With r²SCAN, we obtain for B₂H₈NaRb (P3m1) a calculated band gap of 6.7 eV.